Calculated properties

When In4SbP3 (Cm) is calculated with r2SCANh (remark: doubtful: it includes the strain energy of another functional's geometry), the mixing enthalpy with respect to P63mc InSb and P63mc InP is 48.81 meV atom⁻¹.